Compound; Case; Functional; Remark; Most stable defect charge state with the Fermi energy at the valence-band maximum of GaN [e]; Charge state with the lowest formation energy for EF at the CBM of GaN [e]
missing oxygen atom with 2 added hydrogen atoms near the GaN(0001)/Al2O3 interface; depth 2.7 Å in a-Al2O3 from interface 1 with the Ga face (0001) of GaN; hybrid DFT (HSE06); "one site in one model; shallow levels aren't counted; the passivant doesn't stay bonded at the defect; includes a wider rearrangement of the stack"; 4; 0.00
V_Ga near the interface of SiO2 on the polar faces of GaN; 0.6 Å inside GaN from its Ga-polar (0001) interface with SiO2 (interface 1), bonded to 3 N and 1 O; HISS; "one site in one model; shallow levels aren't counted; a nearby site is lower; a lower state of another sort isn't counted; includes a wider rearrangement of the stack"; 4; -3
Ga3-coordinated Se that takes the place of an N dangling-bond atom near the interface of Si3N4 deposited on polar-face GaN; 1.1 Å from the Si3N4/N-face GaN(000-1) interface (interface 2), on the GaN side; HISS; "one site in one model; shallow levels aren't counted; the defect moves or rebonds away from this site; its depth differs with its charge"; 2; 0.00